Sn3Si3C4Ge2 [P3m1] was studied in mBEEF, where its density of states within about 0.4 eV of the Fermi level equals 0.123 states/eV per atom.
Ni2In-type Mn₂Sn [#194] (spins antiparallel between neighbouring (11-20) planes) was studied in r2SCAN, where its density of states within about 0.4 eV of the Fermi level equals 0.525 states/eV per atom, its largest spin moment on one atom equals 3.891 μB and its energy relative to the ferromagnetic start equals -44.88 meV per Mn atom.
ordered Ni₅Sn₀.₅Si₀.₅Se₂ [#65] (-1.6% uniaxial deformation along [001]) was studied in N12, where its density of states within about 0.4 eV of the Fermi level equals 0.589 states/eV per atom.
La₄Pd₃Rh [#2] (-1% (001) biaxial strain) was studied in PBEsol, where its density of states within about 0.4 eV of the Fermi level equals 0.695 states/eV per atom, its energy relative to the unstrained cell equals 1.284 meV/atom and its mean in-plane stress, positive in tension equals -0.875 GPa.
Within LDA, Al₄Cu₂MoNb [#21] is found to have a density of states within about 0.4 eV of the Fermi level of 0.618 states/eV per atom.
AlRu₃SnY [#194] was studied in r2SCAN, where its density of states within about 0.4 eV of the Fermi level equals 1.045 states/eV per atom.
Within PBEsol, CoGa₈Ni₃Sc₄ [#8] is found to have a density of states within about 0.4 eV of the Fermi level of 0.513 states/eV per atom.
Within LDA, Al₃AsP₂ [#12] (Immm configuration) is found to have a density of states within about 0.4 eV of the Fermi level of 0.336 states/eV per atom.
Within r2SCAN, Co₃Hf₂Mn [#194] (remark: not the ground state) is found to have a density of states within about 0.4 eV of the Fermi level of 0.888 states/eV per atom, a spin polarisation near the Fermi level of -26.61 % and a largest spin moment on one atom of 2.881 μB.
Within AM05, Cu₂GeS₄Zn [#40] ((100) plane strained biaxially by +1.5%, remaining dimensions unchanged) is found to have a density of states within about 0.4 eV of the Fermi level of 0.320 states/eV per atom.
Within HSE06+D3(BJ), ordered VS₀.₈Se₁.₂ [#156] (-2.4% uniaxial deformation along [1-100]) is found to have a density of states within about 0.4 eV of the Fermi level of 0.408 states/eV per atom.
Within r2SCAN-L, V9O17 [P-1] (-0.75% biaxial strain in the (001) plane) (remark: doubtful: the cells may differ in a second way, such as a distortion that only some of them made, so their differences needn't come from the stated change) is found to have a density of states within about 0.4 eV of the Fermi level of 0.461 states/eV per atom and a largest spin moment on one atom of 1.383 μB.
Within PBEsol, Ge₄MoNb₄TaZr₂ [#107] is found to have a density of states within about 0.4 eV of the Fermi level of 0.559 states/eV per atom, an elastic constant C11 of 370.8 GPa, an elastic constant C12 of 50.59 GPa, an elastic constant C13 of 100.0 GPa, an elastic constant C33 of 352.2 GPa and an elastic constant C44 of 64.50 GPa.
S₇Sn₃TeTi [#156] (-1.2% uniaxial deformation along [11-20]) was studied in MS0 (remark: doubtful: the average over energy may be far from the value at the Fermi level itself, and can even change the other way), where its density of states within about 0.4 eV of the Fermi level equals 0.270 states/eV per atom.
Pd3Ni13 [P-6m2] (at 2.5 GPa) was studied in SOGGA, where its density of states within about 0.4 eV of the Fermi level equals 1.571 states/eV per atom, its spin polarisation near the Fermi level equals -62.91 % and its largest spin moment on one atom equals 0.690 μB.
Ti6O [P-31c] (+2% biaxial strain in the (0001) plane) was studied in SCAN, where its density of states within about 0.4 eV of the Fermi level equals 0.804 states/eV per atom.